{"formula": "Rb2CdO2(1 0 1) surface", "sg": "I4/mmm, #139", "xc": "r2SCAN", "surface energy γ [J m⁻²]": 0.31}
{"formula": "TiVN(1 0 1) surface", "sg": "I-4m2, #119", "xc": "r2SCAN", "surface energy γ [J m⁻²]": 2.42}
{"formula": "TaNiBe(0 0 1) surface", "sg": "P4/nmm, #129", "xc": "r2SCAN", "surface energy γ [J m⁻²]": 2.60}
{"formula": "Mg4Hf7N12", "sg": "C2", "case": "(001) surface", "xc": "r2SCAN", "remark": "may be polar", "surface energy γ [J m⁻²]": 1.47}